Computed values

| crystal | space group | system | theory | remark | result |
|---|---|---|---|---|---|
| NH₂/H-terminated Si(100)-(2×1) (one of each per dimer, all NH₂ on one side of the row) | - | etch step (*Si)2(*SiH)Si(NH2) + HCl(g) → (*Si)(*SiH)SiCl(NH2) + *SiH (HCl breaking the Si-Si back bond), 1.18 nm² surface cell | r²SCAN+rVV10 | - | new Si-Cl bond length in the product 2.10 Å; new Si-H bond length in the product 1.49 Å |
| Ir-Al compound IrAl | Pm3̄m | random distribution of F on the Ir sublattice, concentration 24% on the iridium sublattice, 11.8 per 100 sites overall | DFT-PBEsol | the lattice partly rebuilt itself on relaxing; not fully relaxed | root-mean-square displacement of atoms from their ideal lattice positions 0.46 Å; ε₁,max over all cells, relative to the perfect crystal at equal volume, ±2 points 1.0 % |
| 3C-SiC | F-43m | O on C's site, net spin 0 μB at charge +2 and 1 μB at charge +1 | DFT-r2SCAN | such barriers missed their lab check, and real ones can be far lower | electron capture barrier E_b (classical, CCD, initial charge state q = +2) 0.06 eV; Marcus activation energy for electron capture by the defect in charge state +2 0.06 eV |
| BN | - | primary B recoil, hexagonal BN structure, bonded to 3 N, 192-atom cell at 0 K, at r2SCAN+rVV10's lattice, kicked about 3° off [-1010], 3° from pointing at a bonded neighbour, on a line that passes 0.1 Å from the N atom 1.4 Å ahead, one trajectory after a recoil of 39.1 eV | RPBE on r²SCAN geometries | not checked against measurements | total formation energy of the relaxed residual defects 8.87 eV |
| O vacancy near the interface of SiO₂ on the polar faces of Al₀.₂₅Ga₀.₇₅N | - | 5.9 Å into the amorphous SiO2 from interface 1, the metal face, (0001), of Al0.25Ga0.75N against SiO2, total charge 0, reaction: among the atoms of Si-Si + a free H atom, a step that forms Si-H | DFT-r2SCAN | one path at one site in one model; a more direct path may be much lower; a doubtful saddle; no saddle lies above both ends; not checked against measurements | reverse activation energy 3.13 eV |
| vanadium nitride (VN) | P6̄m2 | neutral missing nitrogen atom, chemical potentials bounded by the elemental phases or spontaneous vacancy formation, competing compounds not considered | optB86b-vdW on r²SCAN geometries | not checked against measurements; may not be converged with the cell's size | E_f (N-rich) 3.89 eV |
| rutile SnO₂ | - | calcium dopant on a tin site, charge -1, spin 1/2, about Cs symmetry, nucleus: O with 2 Sn at 2.12 to 2.14 Å and 1 Ca at 2.37 Å, with the most spin | DFT-HSE06 | - | ¹⁷O Fermi contact term -49.0 MHz; anisotropic ¹⁷O hyperfine coupling constant b (A∥ = a + 2b) -131 MHz; ¹⁷O quadrupolar coupling constant C_Q -14.3 MHz; asymmetry parameter η 0.55; Voronoi atomic spin population ρ 0.899 electrons; s-projected spin magnetization within the atom's PAW sphere 0.013 electrons |
| α-cristobalite SiO2(101) with 4.9 single silanols per nm² | - | reaction O-Y(C5H5)2* + O3 → O-Y(C5H5)(C5H5O3)* (oxidant's insertion; following O-H* + YCp3 → O-Y(C5H5)2* + CpH; the grafted Y is bonded to one O and one OH of the surface), 1.63 nm² cell | r²SCAN+rVV10 | not checked against measurements | E_ads before reaction (negative = bound) -0.62 eV; energy of the product relative to the separated reactants -1.17 eV |
| amorphous As2Se3 | - | reaction Se-Se + H2O → Se-OH + H-Se of one molecule with one Se-Se bond, at one 2.36 Å bond picked for a low transition state, with the attacked Se bonded to 1 Se and 1 As, and the leaving Se to 1 Se and 1 As at an angle of 99° to the bond | r²SCAN+rVV10 | a learned potential made the glass; a higher saddle may lie on the way | ΔZPE‡ relative to the separated gas molecule and glass host -0.06 eV |
| aqueous conversion of [Cr(NH3)(H2O)5]²⁺ (octahedral, quintet) to [Cr(NH3)(H2O)4]²⁺ (square pyramidal, quintet) | - | balancing H2O in the liquid state | LC-ωPBE-D3(BJ)/SMD//B3LYP-D4 with no outer waters | not checked against measurements | ΔG⦵ at 25 °C -2.3 kJ mol⁻¹ |
| bare Cu(111) | - | C atom (bonded to 3 H and C; 2.8 Å above the adsorbate-free surface's top heavy atom) of intact adsorbed dicobalt hexacarbonyl tert-butylacetylene, coverage 0.67 per nm² | r²SCAN ΔSCF on r²SCAN+rVV10 geometries | its lab check passed, but had no case like this; partly dissociated, with a bond stretched by over 18% | E_B(C 1s) (E_F = 0, calibrated to one experimental line) 283.91 eV |
| reaction MoCp2Cl2* → Mo(cyclo[CCHCHCHCH])CpCl2* + H* on Mo(110) precovered with 11.4 Si per nm² | - | surface cell area 1.75 nm² | optB88-vdW//rev-vdW-DF2 | the same calculation in rev-vdW-DF2 missed its lab check on clean surfaces' barriers; the surface itself rearranges | activation energy from the adsorbed reactant 1.03 eV; E_TS − E(gas-phase reactant) -0.22 eV |
| gallium phosphide (GaP) | - | antimony dopant on a gallium site, net magnetization 0 μB (q = 0), 1 μB (q = -1) | DFT-HSE06 | - | acceptor level (0/-) above E_v 2.15 eV; acceptor level (0/-) below E_c 0.11 eV |
| Co | Fm3̄m | pair of carbon and oxygen interstitials, separated by 3.70 Å, 1 host atom adjacent to both, 6 Co around C, 6 Co around O, 108-site supercell | PBEsol on rescaled r²SCAN geometries | not checked against measurements | binding energy (positive for attraction) -0.138 eV |
| gallium arsenide (GaAs) | F4̄3m | bismuth on the arsenic sublattice at the As core of a vacancy-type Frank partial, partial with b = 1/3⟨111⟩ bounding a (111) stacking fault, ξ ∥ ⟨110⟩, lowest-energy core of those found, 1 defect per 16.0 Å of line length | HSE06 on r²SCAN geometries | the same calculation in r2SCAN missed its lab check in Si; the clean core has a lower form, which was corrected for | defect–dislocation binding energy for q = 0, positive for attraction 0.80 eV |
| alpha-Al2O3 | R-3c | interstitial F, charge +1, no free-carrier scattering, 1e20 defects/cm³, averaged over directions | r²SCAN + T-matrix and Boltzmann transport | this method missed its lab check on dopants that give free carriers; the defect's scattering is probably a little low; may not be converged in the phonon mesh | relative lowering of the 300 K lattice thermal conductivity 25 %; additional thermal resistivity at 300 K 8.4 m K/kW |
| clean GaAs(001)-c(4×4)β, strained by −3.0% in its plane | - | neutral Al atom on Ga's site, 1.20 nm² cell | r²SCAN+rVV10 | - | mean distance from Al in the third atomic layer to its bonded host neighbours 2.46 Å; average Al–host bond length in the fifth layer 2.42 Å; mean length of the Al atom's bonds to the host (in the seventh atomic layer) 2.43 Å; mean nearest-neighbour Al–host distance in the ninth atomic layer 2.42 Å |
| monoclinic ZrO2 | P21/c | Sc on Zr's site next to Si on Zr's site, charge -1, C1 symmetry, local vibrational mode: the highest of 3 | DFT-r2SCAN | its lab check passed, but had no case like this | change in harmonic wavenumber when the defect's silicon-28 atom is replaced by silicon-30 -10.5 cm^-1; harmonic wavenumber shift Δν for ¹⁸O-for-¹⁶O substitution at one oxygen atom 1.64 Å from the defect's silicon -12.3 cm^-1 |
| a bilayer of α-In2Se3-type In2Te3 (fourfold side down) in AbBcA BaAcB stacking | - | sites lettered from the bottom, anions in capitals | optB86b-vdW | not checked against measurements; rough, as the gap is nearly or fully closed; a layer's own planes slip at some shifts, so it may keep its form only by symmetry | electrostatic potential difference (vacuum above minus vacuum below) -1393.5 mV; interlayer shear mode frequency in the rigid-layer approximation 11.4 cm^-1; rigid-layer LBM frequency 18.8 cm^-1 |
| amorphous 2:1:1 indium-gallium-zinc oxide | - | pristine | LAK on r²SCAN geometries | such values missed their lab check; a learned potential made the glass | highest average absolute ⁶⁷Zn quadrupole coupling constant C_Q of 8 quenched models 26.3 MHz; 1σ scatter of the mean quadrupole coupling constant magnitude C_Q of ⁶⁷Zn over 8 quenched samples 2.2 MHz; average magnitude of the ⁷¹Ga quadrupole coupling constant C_Q, mean of 8 quenched samples 16.2 MHz; gallium-71 mean absolute C_Q (min of 8 quenched samples) 14.0 MHz; gallium-71 mean absolute C_Q (max of 8 quenched samples) 17.6 MHz; 1σ spread in mean magnitude of C_Q for ⁷¹Ga between 8 independently quenched samples 1.2 MHz |
| the reaction Zr(N(CH3)2)3(Cp)* + H* → Zr(N(CH3)2)2(Cp)* + HN(CH3)2* on Si-terminated ZrSi2(021) (axes c < a < b) | - | - | rev-vdW-DF2 | this method missed its lab check; the saddle is only one stage's, and another may be higher; DFT didn't follow the whole path | transition-state energy relative to the separately adsorbed reactants 1.16 eV |
| Hf | P6₃/mmc | interstitial manganese (Mnᵢ) diffusion | DFT-r2SCAN | - | μ(Mn) in the lowest-energy state 0 μB; defect-induced volume change upon relaxation, lowest-energy state 15.1 Å³; minimum Mn-Hf distance in the ground state 2.40 Å |
| bilayer of GaSe-type Ga2SSe (S-Ga-Ga-Se from the bottom) on PtSe2 midway between AbC AbbA and AbC BccB stacking | - | sites labeled bottom to top, uppercase for anions and lowercase for cations, strained to the same lattice parameter | rev-vdW-DF2 | not checked against measurements | electrostatic potential difference (vacuum above minus vacuum below) 352.3 mV |
| reaction Ni(CH3NC(CH3)NCH2)(Me-amd)* → Ni(Me-amd)* + CH3NC(CH3)NCH2* on Al-terminated NiAl(100) | - | Me-amd: N,N'-dimethylacetamidinate | r²SCAN+rVV10//rev-vdW-DF2 | the same calculation in rev-vdW-DF2 missed its lab check; an earlier saddle may be higher | activation energy from the adsorbed reactant 1.02 eV |